Computed values

## lanthanum dititanate (La2Ti2O7) in Fd-3m
DFT-LDA results
net magnetic moment: 0.00 μB per atom

## Y2TiSnO7 in Imma
r2SCAN meta-GGA results
net magnetic moment: 0.00 μB per atom

## Ba2P7I in P21/m
r2SCAN+rVV10 results
net magnetic moment: 0.00 μB per atom

## wurtzite-derived Zn3MoN4
r2SCAN meta-GGA results
net magnetic moment: 0.00 μB per atom

## RbAuS in Cmcm
r2SCAN+rVV10 results
net magnetic moment: 0.00 μB per atom

## PbAs2O6 in P-31m
r2SCAN meta-GGA results
net magnetic moment: 0.00 μB per atom

## Hf2BBi2 in P-3m1
r2SCAN meta-GGA results
net magnetic moment: 0.00 μB per atom

## Hg2ScTaO6 in R-3
r2SCAN+rVV10 results
net magnetic moment: 0.00 μB per atom

## TlCuBeSe2 in Pmc21
r2SCAN+rVV10 results
net magnetic moment: 0.00 μB per atom

## WO(PO4) in P4/n
r2SCAN meta-GGA results
net magnetic moment: 0.00 μB per atom

## zinc hydroxide (Zn(OH)2) in Cmc21
r2SCAN+rVV10 results
net magnetic moment: 0.00 μB per atom

## 2H-tin disulfide in P-3m1
optB88-vdW results
net magnetic moment: 0.00 μB per atom

## HgGa2S4 in I-42m
HSE06+D3 results
net magnetic moment: 0.00 μB per atom

## Nb3Ru2CuSn3 in Imm2
r2SCAN meta-GGA results
net magnetic moment: 0.00 μB per atom

## BaPdH in P21/c
r2SCAN meta-GGA results
net magnetic moment: 0.00 μB per atom

## Al4GeAs2I2 in C2221
HSE06+D3 results
net magnetic moment: 0.00 μB per atom